| Formula | Space group | Case | Method | Theoretical bandgap [eV] |
|---|---|---|---|---|
| rhombohedral CdPb2As2 | R-3m | lattice fixed to that of CdSn2As2 | HSE06 hybrid DFT | 0.00 |